Simulation summary

According to SCAN+rVV10, ordered Sc0.25In0.75N [P-43m] has an InN–ScN mixing energy (F-43m endmembers as reference) of 6.610 meV/atom.